Calculated properties

orthorhombic ordered CdS0.25Te0.75 (#31)
functional: PBEsol
volume: 31.5 Å³/atom

orthorhombic PbGeSnSSe2 (#38)
functional: PBEsol
volume: 24.7 Å³/atom

rhombohedral GaAl3P3Sb (#160)
functional: LDA
volume: 21.9 Å³/atom

tetragonal HfAlC2 (#123), -2.4% uniaxial strain along [001]
functional: HISS
volume: 11.2 Å³/atom